Computed values

Within AM05, the Te_Cl defect (6-fold site) in tetragonal Cs2InCl5 (cesium indium chloride) [P4/mmm] (substituted fraction x = 1/20) is found to have a net spin magnetization integrated over the cell of 1 μ_B and a largest on-site spin moment of 0.419 μ_B.